First-principles data

Within r2SCAN+rVV10, a vacuum-separated Hf₀.₅Zr₀.₅O₂ (100) slab containing 6 cation planes and constructed from the non-centrosymmetric orthorhombic structure (space group Pca2_1) (polar axis along c, alternating Hf and Zr planes, 2 HF adsorbed per 26 Å² surface cell on each side) (remark: not checked against measurements; the bare film is only metastable) is found to have an energy change from the bare film (per HF taken up, negative if favorable) of -2.155 eV.
a freestanding (0001)-oriented film of wurtzite AlN (P63mc, 6 cation layers thick) (2×2 surface unit cell (33 Å²) with 2 each of NH₂⁻ and H⁺ adsorbed on the positive and negative sides, respectively) was studied in r2SCAN+rVV10 (remark: not checked against measurements; unsure, as the film's gap is nearly or fully closed in r2SCAN+rVV10; includes the effect of the field from its faces' net charge; the bare film is only metastable), where its energy change from the bare film (per pair of charges put on the faces, taking up NH3, negative if favorable) equals -5.332 eV.
a free-standing (100) film of 6 cation layers cut from antipolar orthorhombic (Pbca) HfO2 (indexed on a 10.0 × 5.2 × 5.0 Å cell, with 1 NH3 taken up on each face per 26 Å² cell) was studied in one-shot HSE06 on r2SCAN+rVV10 orbitals and geometries (remark: not checked against measurements; the bare film is only metastable), where its energy change from the bare film (per NH3 taken up, negative if favorable) equals -1.432 eV.
Within PBEsol on r2SCAN+rVV10 geometries, a vacuum-separated ZrO₂ (001) slab containing 6 cation planes and constructed from the non-centrosymmetric orthorhombic structure (space group Pca2_1) (substitutional N (positive side) and F (negative side) on O sites, 1 of each per 27 Å², polar c-axis) (remark: not checked against measurements; rough, as the bare film leaves this phase) is found to have an energy change from the bare film (per pair of charges put on the faces, taking up HF and NH3 and giving off H2O, negative if favorable) of 2.093 eV.